1. tantalum molybdenum arsenide (Ta4MoAs4) (I4/m), (210) facet: DFT-PBEsol work function φ 3.93 eV
2. terbium nickel germanide (TbNiGe2) (Cmcm), (001) facet, treated as non-magnetic: DFT-PBEsol work function φ 4.13 eV
3. anticotunnite magnesium silicide(100) surface: DFT-r2SCAN work function φ 3.11 eV
4. Na6PdSi2 (R-3m), (01-12) surface: DFT-r2SCAN work function φ 2.51 eV
5. C3Sb4Sc10(001) surface (I4/mmm): DFT-r2SCAN work function φ 2.99 eV
6. Mn2Pd6Cu intermetallic (P42/mnm), (201) facet: DFT-r2SCAN work function φ 4.62 eV
7. Cu6ZnAl3 intermetallic (P21/m), (010) facet: DFT-r2SCAN work function φ 4.77 eV
8. Sc2PdAl8 (P4/mmm), (113) surface: DFT-r2SCAN work function φ 4.45 eV